Simulation summary

1. ZnSn2 (Fm-3m), Cu substituting for Zn, 1 in 8: DFT (PBEsol) substitution energy E_sub -0.20 eV
2. CoAsS (P2_13), Sb_As, 1 of 8 replaced: PET-MAD-S 1.6+D3(BJ) (machine-learned potential) substitution energy E_sub 0.69 eV
3. ScPdNiGa (F-43m), Ta_Sc, 1 of 8 replaced: DFT (r2SCAN) substitution energy E_sub 1.25 eV
4. α-V2O5 (Pmmn), Bi_V, 1 of 8 replaced: AM05 (remark: doubtful: it includes the strain energy of another functional's geometry) substitution energy E_sub 6.59 eV
5. SrHfCu4Al2 (P-6m2), Zn_Cu (7-fold site), 1 of 16 replaced: hybrid DFT (HSE06) substitution energy E_sub -0.05 eV
6. Y2Pd2In (P4/mbm), Cd_Pd, 1 of 12 replaced: DFT (PBEsol) substitution energy E_sub 1.27 eV
7. HfZr2SnSe8 (P-3m1), Ga_Sn, 1 of 4 replaced: MACE-MPA-0 (machine-learned potential) (remark: doubtful: it includes the strain energy of another functional's geometry) substitution energy E_sub 0.21 eV
8. VPt2Se4Te2 (C2/m), Bi_Te, 1 of 6 replaced: HSE06+D3(BJ) (remark: doubtful: it includes the strain energy of another functional's geometry) substitution energy E_sub 0.48 eV
9. CaFePN (P4/nmm), Zr substituting for Ca, 1 in 8: hybrid DFT (HSE06) substitution energy E_sub -0.40 eV
10. Mg2Cd3S4Te (I-4m2), Au_Cd (next to 4 S), 1 of 15 replaced: DFT-LDA (remark: doubtful: it includes the strain energy of another functional's geometry) substitution energy E_sub 2.31 eV
11. PdNi2Se2 (C2/m), Al substituting for Ni, 1 in 16: hybrid DFT (HSE06) (remark: doubtful: it includes the strain energy of another functional's geometry) substitution energy E_sub -1.23 eV
12. Ni2SnAs (Pmmn), In substituting for Sn, 1 in 8: DFT (PBEsol) substitution energy E_sub 0.19 eV
13. Sc2AgGa (Fm-3m), Pt_Ga, 1 of 8 replaced: PET-OMAD-S (machine-learned potential) substitution energy E_sub -1.40 eV
14. TiPd2Zn (I4/mmm), Nb_Ti, 1 of 8 replaced: r2SCAN+rVV10 substitution energy E_sub 1.27 eV
15. Y2Ir3AuSi4 (C222), Ge substituting for Si (site 2 of 3), 1 in 12: DFT (PBEsol) substitution energy E_sub 0.71 eV
16. Ba2TiRuO6 (P4/mmm), N substituting for O (next to 2 Ru), 1 in 18: DFT (r2SCAN) substitution energy E_sub 2.36 eV
17. zinc-blende GaAs (F-43m), Te substituting for Ga, 1 in 27: DFT-LDA (remark: doubtful: it includes the strain energy of another functional's geometry) substitution energy E_sub 2.98 eV
18. Rb2Mo3As3 (P-6m2), Rb-site K (site 1 of 2), 1/8 substitution: r2SCAN+D3(BJ)-ATM substitution energy E_sub 0.10 eV
19. Zn2STe (Cm), Sb substituting for Te (site 2 of 3), 1 in 9: SG4 (remark: doubtful: it includes the strain energy of another functional's geometry) substitution energy E_sub 1.24 eV
20. TiCoSi (P-62m), Mn_Ti, 1 of 9 replaced: DFT (r2SCAN) substitution energy E_sub 1.08 eV
21. Cs2AgAuCl2Br4 (I4/mmm), I_Cl, 1 of 8 replaced: hybrid DFT (HSE06) (remark: doubtful: it includes the strain energy of another functional's geometry) substitution energy E_sub 0.55 eV
22. SiN2 (Pa-3), Zn_Si, 1 of 16 replaced: SevenNet-l3i5 (machine-learned potential) substitution energy E_sub 3.02 eV
23. CuInS2 (R3m), P_S (next to 1 Cu and 3 In), 1 of 14 replaced: hybrid DFT (HSE06) (remark: doubtful: it includes the strain energy of another functional's geometry) substitution energy E_sub 0.62 eV
24. HfCo2NiSi5 (P3m1), Ga_Si (site 5 of 5), 1 of 20 replaced: hybrid DFT (HSE06) substitution energy E_sub 0.32 eV
25. Cd2HgSe2Te (Imm2), S substituting for Te, 1 in 5: BEEF-vdW (remark: doubtful: it includes the strain energy of another functional's geometry) substitution energy E_sub -0.29 eV
26. Co₂B (I4/mcm), substitutional Na on the Co site, 1/16 substitution: DFT (PBEsol) substitution energy E_sub 3.41 eV
27. HfTi2VO8 (Cm), S_O (site 2 of 8), 1 of 32 replaced: r2SCAN+D3(BJ)-ATM (remark: doubtful: it includes the strain energy of another functional's geometry) substitution energy E_sub 4.23 eV
28. Ag3Sn (I4/mmm), Cd_Ag (site 1 of 2), 1 of 24 replaced: TM (remark: doubtful: it includes the strain energy of another functional's geometry) substitution energy E_sub 0.20 eV
29. kyanite (Al2SiO5), W_Al (site 1 of 4), 1 of 8 replaced: DFT (PBEsol) substitution energy E_sub 6.81 eV
30. La4SnSb2 (I-42d), Ga_Sn, 1 of 4 replaced: r2SCAN+SOC (remark: doubtful: it includes the strain energy of another functional's geometry) substitution energy E_sub 0.81 eV
31. Mg3RhAg (C2/c), In_Mg (next to 2 Ag, 9 Mg and 3 Rh), 1 of 18 replaced: SOGGA (remark: doubtful: it includes the strain energy of another functional's geometry) substitution energy E_sub -0.17 eV
32. Nb2W2S7Te (P3m1), Sb_W (site 2 of 2), 1 of 6 replaced: rVV10 substitution energy E_sub 3.73 eV